DFT results

Compound  Space group  Case  Method  Remark  Result  expt.
GdAl2  Fd-3m  -  GGA-PBE  -  largest atomic moment 7.18 μB; magnetisation 1.39 T; size of the spin polarisation at Fermi level 37 %; lead of parallel spins over the best other order 19 meV per magnetic atom  saturation moment per atom = 2.37 μB (printed per Gd atom)
YTi$_3$Fe$_6$Co$_2$  P3m1, No. 156  double counting: fixed, kelvin: 600  PBEsol+DMFT at 600 K with a fixed double counting, paramagnetic  -  paramagnet's gap by DMFT 0.0 eV; mass enhancement by DMFT 2.2; electronic heat capacity coefficient γ by DMFT, per formula unit 124.5 mJ/(mol K²); paramagnet's largest lasting local moment along one axis by DMFT 1.1 μB; largest instantaneous local moment along one axis by DMFT 2.08 μB  -
Ba$_9$Hf$_7$O$_{21}$(OH)$_4$  P1, No. 1  -  HSE06 hybrid DFT  -  calculated least direct gap 5.13 eV; density 7.56 g/cm³; energy above competing phases 17 meV/atom  -
K$_4$Hf$_5$O$_{12}$  P$\bar{3}$m1, No. 164  -  HSE06 hybrid DFT  -  calculated band gap 4.8 eV  -
Ni5W2O12  P-31m  -  r2SCAN+U  -  largest atomic moment 1.70 μB; magnetisation 0.00 T; lead of parallel spins over the best other order -9.7 meV per magnetic atom  -
Ti5RhSb3  P63/mcm  -  r2SCAN meta-GGA  -  magnetic moment 0.0 μB per atom  -
Sn$_3$Ge$_2$As$_2$Te$_5$  Cm, No. 8  -  rev-vdW-DF2  -  formation energy -0.1 eV per atom  -
TcCoB$_2$  Pnma, No. 62  -  r2SCAN meta-GGA  -  volume 9 Å³ per atom  -
BaHgBO3  C2/m, monoclinic  -  r2SCAN meta-GGA  -  formation energy -2.3 eV per atom  -
BiSiTe$_3$  R$\bar{3}$, No. 148  -  r2SCAN+rVV10  -  formation energy -0.2 eV per atom  -
Be$_2$B$_3$  R$\bar{3}$m, No. 166  -  GGA-PBE  -  shear modulus 174 GPa; Young's modulus 398 GPa  -
K$_2$RhO$_3$  Cmcm, No. 63  -  r2SCAN meta-GGA  the magnetic order is undecided  magnetic moment 0.2 μB per atom  -
Hf$_2$V$_4$H$_{11}$  R3, No. 146  -  r2SCAN meta-GGA  -  calculated band gap 0.0 eV  -
CsSO3F  Ima2  -  r2SCAN, on the structure from HSE06, of the electrons alone  -  refractive index in r2SCAN 1.450; birefringence in r2SCAN 0.032  CsSO3F (phase not stated): refractive index = 1.4755 (at 589 nm, in the basal plane)
POCl$_3$  Cmc2$_1$, No. 36  -  rev-vdW-DF2  -  volume 27 Å³ per atom  -
Cs$_3$NiO$_4$  Imm2, No. 44  -  r2SCAN+rVV10  -  density 4.75 g/cm³; energy above competing phases 91 meV/atom; cohesive energy 3.53 eV/atom  -